Computed values

Ba$_{4}$Cu$_{5}$La$_{2}$O$_{14}$Ti [P4/mmm], O$_{i}$ center / r²SCAN / interstitial oxygen binding energy 1.06 eV / partial atomic volume of a single added O atom -2.9 Å^3 / net cell magnetic moment change ΔM for one added O atom 0.00 Bohr magnetons / absolute value of the volume change upon addition of a single oxygen atom 2.9 Å^3
Ge$_{4}$LaNi$_{6}$ [P$\bar{6}$m2], (20$\bar{2}$1) face, spin polarisation off / r²SCAN / γ$_{surf}$ 1.27 J m⁻²
cadmium zirconate [Pnma] / r²SCAN / enthalpy of formation -2.71 eV/atom
In$_{2}$PtY [Cmcm] / r²SCAN / crystal density 9.70 g/cm3 / energy above the convex hull of competing phases -5 meV per atom / crystal binding energy relative to isolated atoms 4.54 eV/atom / density of states at the Fermi energy 0.36 per eV per atom